Calculated properties

| Crystal | Space group | System | Theory | Remark | Result |
|---|---|---|---|---|---|
| a-TiO<sub>2</sub> slab with 4.1 surface OH per nm² | - | reaction O-H* + HfCl4 → O-HfCl3* + HCl at a full inhibitor layer of trimethoxy(propyl)silane (bound by Si(nPr)(OMe)3 + H* → SiC5H13O2* + CH4O; 2.0 per nm²), less one molecule per cell,, supercell area 1.46 nm², p<sub>gas</sub> = 10 Pa | transition-state theory on ωB97M-V//r2SCAN+rVV10 | not checked against measurements; an unconfirmed saddle; one patch of a glass that a learned potential made; with estimated vibrations | log10 of the net rate per site in s⁻¹, ignoring competing reactions (150 °C) 2.3; log10 of the net rate per site in s⁻¹, ignoring competing reactions (250 °C) 4.0; log10 of the net rate per site in s⁻¹, ignoring competing reactions (350 °C) 4.1 |
| α-quartz silica | - | defect pair of a P dopant on a Si site and a Ge dopant on a Si site (P<sub>Si</sub>–Ge<sub>Si</sub>), charge +1, C1 symmetry, atom: the defect's P, with 4 O as neighbours | r2SCAN | - | single-atom (Einstein) wavenumber (stiffest axis, with all other atoms held) 778 cm-1; single-atom (Einstein) wavenumber (middle axis, with all other atoms held) 759 cm-1; single-atom (Einstein) wavenumber (softest axis, with all other atoms held) 744 cm-1 |
| YRh<sub>2</sub>Si<sub>2</sub> | #139 | single-crystalline, (100) top surface, in-plane current with I ⟂ [010], specularity parameter p = 0 at all surfaces | r2SCAN + a Boltzmann size-effect model | not checked against measurements; its bulk resistivity comes from a calculation that missed its lab check | thin-film resistivity at 295 K (5 nm thick) 21.1 μΩ cm; thin-film resistivity at 295 K (10 nm thick) 16.4 μΩ cm; thin-film resistivity at 295 K (20 nm thick) 14.1 μΩ cm |
| amorphous indium gallium oxide with an atomic In:Ga ratio of 1:2 | - | Ga atom (bonded to 5 O; to 6 O without the defect; 3.74 Å from the defect) at an O vacancy (charge 0; the missing O was bonded to 1 In and 2 Ga; nearest metals Ga at 1.6 Å, Ga at 1.8 Å, In at 2.2 Å, Ga at 3.2 Å and Ga at 3.5 Å) | LAK on r2SCAN geometries | such values missed their lab check; a learned potential made the glass | quadrupole coupling C_Q of ⁷¹Ga -22.3 MHz |
| the aqueous cleavage of the Si-Si bond of SiH2(OH)-Si(OH)3 (a cluster model of silicon) by HF2⁻ | - | 3 further explicit waters, etchant at 1 mol/L, associative path | ωB97M-V/SMD//B3LYP-D4 | this method missed its lab check | Gibbs energy of the reactant complex relative to the separated reactants (25 °C) 3.3 kJ/mol; Gibbs energy of the first transition state relative to the separated reactants (Si-F forms and H transfer, 25 °C) 56.0 kJ/mol; Gibbs energy of the first intermediate relative to the separated reactants (adduct, 25 °C) 0.1 kJ/mol; Gibbs energy of the second transition state relative to the separated reactants (Si-F forms, 25 °C) 70.4 kJ/mol; Gibbs energy of the second intermediate relative to the separated reactants (adduct, 25 °C) 39.9 kJ/mol; Gibbs energy of the third transition state relative to the separated reactants (Si-Si breaks, 25 °C) 73.0 kJ/mol |
| amorphous Ga-Zn oxide (Ga:Zn = 1:1) | - | Ga atom (neighbours O at 1.83, 1.86, 1.86 and 1.87 Å; nearest metal Zn at 2.90 Å; 2.58 Å from the defect) at interstitial H (charge 0; as H on metal; nearest metals Zn at 1.7 Å, Zn at 2.4 Å, Ga at 2.6 Å, Zn at 2.9 Å and Ga at 3.0 Å) | r2SCAN | a learned potential made the glass; this form is never the stable one in HSE06 | net s spin on the atom (in its PAW sphere) -0.001 electrons; net p spin on the atom (in its PAW sphere) -0.002 electrons; net d spin on the atom (in its PAW sphere) 0.000 electrons |
| ruthenium (Ru) | #194 | free-standing (0001) slab, 0.64 nm thick,, 3-monolayer film, J ∥ [11-20], 300 K | PBEsol on rescaled r2SCAN geometries | not checked against measurements | ballistic conductance per width 13.6 G₀/nm; ballistic conductance per cross-sectional area 1.66 ×10¹⁵ S/m²; ratio to the bulk's ballistic conductance per area 1.13; ratio to the bulk's conductivity (at the same constant relaxation time) 0.974 |
| SiH<sub>4</sub> on fluorinated monoclinic HfO<sub>2</sub>(001) with F_br at 7.6 nm⁻² | - | associative (non-dissociative) adsorption at 0.95 nm⁻² | r2SCAN+rVV10 | not checked against measurements; one of several forms of this termination; the surface is metastable, as it has a lower form | adsorption energy (negative if bound) -0.45 eV |
| clean Si(100)-p(2×2) with buckled dimers | - | reaction Hf(NEtMe)4 → Hf(NEtMe)3* + NEtMe* (dissociative adsorption), in-plane supercell area 1.18 nm² | HSE06-D3(BJ)//r2SCAN+rVV10 | r2SCAN+rVV10 missed its lab check on barriers; a higher saddle may lie on the way; a lower path may exist; crowded by its periodic images; the saddle may be that of another motion | activation barrier (from the adsorbed state) 1.82 eV; transition-state energy (relative to the separated reactants) -2.58 eV |
| monoclinic HfO<sub>2</sub>, space group P21/c, with In on 12.5% and Ta on 12.5% of cation sites | - | stress-free, Hf<sub>24</sub>In<sub>4</sub>Ta<sub>4</sub>O<sub>64</sub> SQS supercell, one configuration | PBEsol | - | mean static permittivity (at fixed strain) 19.3; lowest principal static permittivity (at fixed strain) 15.7; middle principal static permittivity (at fixed strain) 20.3; highest principal static permittivity (at fixed strain) 21.9 |
| an extra Ga atom in phosphosilicate glass with one P to eight Si | - | charge +1, mean over cells | r2SCAN+rVV10 on r2SCAN geometries | not checked against measurements; the glass is a bond-switching model | barrier to migrate 10 Å from its lowest site 1.14 eV |
| O3 adsorbed on Cu(111) | - | - | optB88-vdW//rev-vdW-DF2 | the same calculation in rev-vdW-DF2 missed its lab check on binding energies; some starts fell apart, so it may be short-lived | harmonic free energy of adsorption at 10 Pa (200 °C) -1.30 eV; harmonic free energy of adsorption at 10 Pa (300 °C) -1.05 eV; harmonic free energy of adsorption at 10 Pa (400 °C) -0.80 eV |
| amorphous InGaZnO4 of low density (5.53 g/cm³) | - | Zn atom (bonded to 4 O; 1.85 Å from the defect) at an O vacancy (charge 0; the missing O was bonded to 1 In, 1 Ga and 1 Zn; nearest metals Ga at 1.6 Å, In at 1.8 Å, Zn at 1.9 Å, Zn at 3.1 Å and Zn at 3.1 Å) | r2SCAN | not checked against measurements; a learned potential made the glass; includes a lasting rearrangement of the glass; with the core hole its sign may differ | initial-state Zn 1s binding-energy shift (relative to its element's mean in the defect-free film) 0.13 eV; initial-state Zn 1s binding-energy shift (relative to the same atom without the defect) 0.34 eV |
| V substituting for Nb at a (11-20)-oriented 180° domain wall in R3c LiNbO<sub>3</sub> | - | Y wall, defect charge 0 e, site (0, 0, 0) of the paraelectric rhombohedral parent cell, A<sub>wall</sub> = 82 Å² per defect | LDA on r2SCAN+rVV10 geometries | not checked against measurements | barrier for the wall to step through the defect (easier direction) 0.211 eV; barrier for the wall to step through the defect (harder direction) 0.212 eV; highest overall climb for the wall to pass the defect (easier direction) 0.323 eV; highest overall climb for the wall to pass the defect (harder direction) 0.327 eV; barrier for the same area of wall without the defect 0.141 eV |
| Pt(CH<sub>2</sub>CHCH<sub>2</sub>)(ad) + H(ad) → Pt(ad) + CH<sub>3</sub>CHCH<sub>2</sub>(ad) on PtSi(011) (Si termination, b < a < c) | - | - | r2SCAN+rVV10//rev-vdW-DF2 | this method puts whole depositions too far uphill | reaction energy (each species adsorbed separately) 0.50 eV |
| (Ca, Ti)-codoped w-AlN with Ca on 8.33% and Ti on 8.33% of cation sites | - | (0001) film, biaxial strain ε = +2%, one quasi-random cation arrangement in an Al<sub>40</sub>Ca<sub>4</sub>Ti<sub>4</sub>N<sub>48</sub> cell | PBEsol | the same calculation in r2SCAN+rVV10 missed its lab check | electromechanical coupling kt² 17.8 % |
| gaseous WF2Cl2 | - | name: dichlorodifluorotungsten | ωB97M-V//ωB97X-D3(BJ) | - | W 5d share of the orbital emptied by vertical ionization 66 %; Cl 3p share of the orbital emptied by vertical ionization 18 %; F 2p share of the orbital emptied by vertical ionization 12 %; share of the orbital emptied by vertical ionization that lies outside the free atoms' occupied shells 4 %; root-mean-square radius of the orbital emptied by vertical ionization 1.5 Å |
| wurtzite GaN with In on 33.3% of the cation sites | - | (0001) film at -3% biaxial strain, one quasi-random Ga32In16N48 cell | PBEsol | the same calculation in r2SCAN+rVV10 missed its lab check | optical permittivity perpendicular to c 6.62; optical permittivity along c 7.05 |
| polar orthorhombic (Pca21) HfO2 with Y on 12.5% of the cation sites and compensating vacancies on 3.12% of the O sites, with the dopants filling adjacent cation planes in turn, normal to the polar phase's a axis | - | stress-free, Hf28Y4O62 cell, single domain, axis 1 the long one and 3 along the polarization as counted from fluorite | HSE06 | not checked against measurements | elastic constant C11 358 GPa; elastic constant C22 399 GPa; elastic constant C33 395 GPa; elastic constant C23 131 GPa; elastic constant C13 110 GPa; elastic constant C12 142 GPa |
| gas-phase ion-pair formation e⁻ + WCp(CO)2 → W(CO)2⁺ + Cp⁻ + e⁻ | - | - | B2GP-PLYP-D3(BJ)//ωB97X-D3(BJ) | not checked against measurements; a ground state's spin is unsure | thermochemical threshold energy at 0 K 10.59 eV |
| gas-phase dissociation Si(OH)(OtBu) → Si(OH) + OtBu | - | - | ωB97M-V//ωB97X-D3(BJ) | not checked against measurements | bond dissociation energy at 0 K 4.90 eV |
| gaseous GeF2(NH2)2⁺ | - | doublet, cation of: diaminodifluorogermane | ωB97X-D3(BJ) | - | zero-point energy 1.506 eV |
| the gas-phase dissociative ionization e⁻ + InMe2(SiCl3) → InMe2 + SiCl3⁺ + 2 e⁻ | - | - | PBE0-D3(BJ)//ωB97X-D3(BJ) | not checked against measurements | thermochemical threshold energy at 0 K 10.68 eV |
| Ta((CH3)3CN)(N(CH3)2) adsorbed on Al-terminated Al3Ta(110) | - | - | rev-vdW-DF2 | - | net Bader charge on the adsorbate -1.15 e; work function change on adsorption (one adsorbate per 1.4 nm²) -0.66 eV; highest harmonic wavenumber of the adsorbate 3008 cm-1 |